Calculated properties

1. TaTiS2Se2 in P-6m2: PBE+D3(BJ) E_f -1.1 eV/atom
2. Cd3HgS3Se in Pm: PBE+D3 E_f -0.6 eV/atom